First-principles data

At the r²SCAN level, ScPd12Sn3 (P4/mmm) shows an absorptive part of the interband relative permittivity at 3 eV of 13 and an absorptive part of the interband relative permittivity at 5 eV of 6.7. According to r2SCAN+rVV10, LiGaPaCl6 (P-31c) has a μ_0M of 0.047 T. According to r2SCAN+rVV10, Cr4TiTe8 (P-3m1) has a Cr 3d electron count per atom (filled states) of 4.9, a band center ε_3d − E_F of occupied Cr states of -2.33 eV, a Ti 3d electron count per atom (filled states) of 2.8, a band center ε_3d − E_F of occupied Ti states of -2.49 eV, a Te 5s electron count per atom (filled states) of 1.8 and a band center ε_5s − E_F of occupied Te states of -11.40 eV. According to r2SCAN+rVV10, InAlS3 (Cmc21) has a K/μ of 2.14, a speed of sound (longitudinal) of 4.46 km/s, a transverse speed of sound of 2.40 km/s, a Debye sound velocity v_D of 2.68 km/s, a Debye characteristic temperature of 289 K and a κ_L,min of 0.68 W/m·K. According to r2SCAN+rVV10, C8H18N4O5 (C2) has an electron effective mass m* of 1.90 m₀. According to r²SCAN, Y8P3SeS4 (R-3m) has a reflectivity at 450 nm of 17 %, a reflectivity at 550 nm of 5 %, a reflectivity at 633 nm of 47 % and a reflectivity at 650 nm of 56 %. According to r2SCAN+rVV10, NaHgNpCl6 (P312) has a magnitude of m_s(Hg) with SOC of 0.29 Bohr magnetons, a magnitude of m_s(Np) with SOC of 2.93 Bohr magnetons and a spin contribution to the total magnetic moment with SOC of 3.86 μB per formula unit. According to r²SCAN, Hf4In2CP (P-3m1) has a real permittivity ε′ at 633 nm of 2.0 and an imaginary part of the relative permittivity at 633 nm of 20. At the r2SCAN+rVV10 level, C6H16F2N2O6SU (P-1) shows an average Bader volume of N of 12.0 Å³, an average Bader volume of H of 5.0 Å³, an average Bader volume of U of 14.3 Å³, an average Bader volume of C of 7.8 Å³, an average Bader volume of O of 16.4 Å³ and an average Bader volume of S of 3.5 Å³. According to r²SCAN, ScCuAgGa (F-43m) has a Cu–Ga nearest-neighbor distance of 2.75 angstrom, a Sc–Ag nearest-neighbor distance of 2.75 angstrom and a Sc–Cu nearest-neighbor distance of 2.75 angstrom. According to r2SCAN+U, LiCrSi2O6 (P21/c) has a net magnetization of 0.0 μB/atom. At the r2SCAN+rVV10 level, Ba3Pt2Sb4 (C2/m) shows a Ba 5p electron count per atom (filled states) of 6.0, a band center ε_5p − E_F of occupied Ba states of -13.65 eV, a Pt 5d electron count per atom (filled states) of 9.3, a band center ε_5d − E_F of occupied Pt states of -2.97 eV, a Sb 5s electron count per atom (filled states) of 1.7 and a band center ε_5s − E_F of occupied Sb states of -9.53 eV. At the r²SCAN level, ScNb2 (I4/mmm) shows a Sc 3d projected DOS at the Fermi level (states/eV per Sc atom) of 0.80 and a Nb 4d projected DOS at the Fermi level (states/eV per Nb atom) of 0.93. At the r²SCAN level, YZrMo4 (F-43m) (remark: metallic, and in good metals electrons carry most of the heat) shows a K/μ of 3.44, a speed of sound (longitudinal) of 5.36 km/s, a transverse speed of sound of 2.45 km/s, a Debye sound velocity v_D of 2.76 km/s, a Debye characteristic temperature of 309 K and a κ_L,min of 0.80 W/m·K. According to r²SCAN, YPd2ZnGa2 (P-3m1) has a V_zz at the Ga nucleus of 1.75 ×10²¹ V/m², an EFG asymmetry parameter η at the Ga site of 0.00, a Ga quadrupolar coupling constant C_Q (absolute value) of 7.23 MHz and a highest Ga NQR frequency of 3.62 MHz. According to r²SCAN, InTaS2 (P63/mmc) has an absorptive part of the interband relative permittivity at 0.5 eV of 38, an absorptive part of the interband relative permittivity at 0.75 eV of 37, an absorptive part of the interband relative permittivity at 1 eV of 22, an absorptive part of the interband relative permittivity at 1.25 eV of 8.6, an absorptive part of the interband relative permittivity at 1.5 eV of 5.1 and an absorptive part of the interband relative permittivity at 2 eV of 8.9.